DFT results

Q: What does r2SCAN+U give for Tl3WF7 (space group No. 160)?
A: The μ_W is 0.97 μ_B.

Q: What does r²SCAN give for MnV3Se8 (space group No. 186)?
A: The μ_Mn is 3.43 μ_B and the μ_V is 1.36 μ_B.

Task: estimate the r²SCAN result for FeRh2Zn (space group P4/mmm).
Answer: μ_Fe 3.43 μ_B, μ_Rh 0.69 μ_B and μ_Zn -0.03 μ_B

Task: estimate the r²SCAN result for Sc6NpO12 (space group No. 148).
Answer: μ_Np 1.01 μ_B

Task: estimate the r²SCAN result for ordered Ba0.5Ca0.5 (space group No. 51).
Answer: μ_Ca -0.04 μ_B

Q: What does r2SCAN+U give for BiGaCrO5 (space group No. 15)?
A: The μ_Cr is 1.89 μ_B.

Task: estimate the r2SCAN+U result for MgCoSn2V3(PO4)6 (space group No. 1).
Answer: μ_Co -2.57 μ_B

Q: What does r²SCAN give for Sc5Co2Sb (space group No. 140)?
A: The μ_Co is 0.98 μ_B.

Q: What does r²SCAN give for V2Pd8Cu (space group C2/m)?
A: The μ_V is 1.54 μ_B.

Task: estimate the r2SCAN+rVV10 result for CsRbPuBr6 (space group P-31c).
Answer: μ_Pu 4.00 μ_B and μ_Br -0.03 μ_B

Q: What does r²SCAN give for V2Co9Zn (space group P4/mmm)?
A: The μ_V is -1.25 μ_B and the μ_Zn is -0.05 μ_B.

Task: estimate the r2SCAN+U result for PbNi(SeO4)2 (space group No. 148).
Answer: μ_Ni 1.73 μ_B

Task: estimate the r²SCAN result for FePd4In (space group No. 12).
Answer: μ_Fe 3.45 μ_B

Task: estimate the r²SCAN result for ZrCoBC (space group No. 129).
Answer: μ_Co 0.13 μ_B

Q: What does r²SCAN give for FeTi3S6 (space group R-3)?
A: The μ_Fe is 3.30 μ_B and the μ_S is 0.06 μ_B.

Q: What does r²SCAN give for Hf2FeSi (space group Cmcm)?
A: The μ_Fe is 1.40 μ_B.

Q: What does r2SCAN+rVV10 give for Tl3Y2PuSe6 (space group No. 12)?
A: The μ_Pu is 4.82 μ_B.

Task: estimate the r²SCAN result for FePd3Pt2 (space group P21/m).
Answer: μ_Fe 3.48 μ_B

Q: What does r²SCAN give for AcFeCoB2 (space group No. 119)?
A: The μ_Fe is 0.76 μ_B, the μ_Co is -0.41 μ_B and the μ_B is -0.03 μ_B.

Task: estimate the r2SCAN+rVV10 result for Eu2SeI2 (space group No. 166).
Answer: μ_Eu 6.87 μ_B, μ_Se -0.07 μ_B and μ_I -0.04 μ_B

Q: What does r²SCAN give for MgRuPtSn (space group No. 47)?
A: The μ_Ru is 0.11 μ_B.

Task: estimate the r2SCAN+rVV10 result for Rb2U2VS6 (space group No. 12).
Answer: μ_U 2.01 μ_B and μ_V 2.26 μ_B

Task: estimate the r²SCAN result for Fr3NaCd2F9 (space group No. 164).
Answer: μ_Cd 0.10 μ_B

Q: What does r²SCAN give for SrCoZnGa2 (space group No. 123)?
A: The μ_Sr is 0.09 μ_B and the μ_Co is 0.85 μ_B.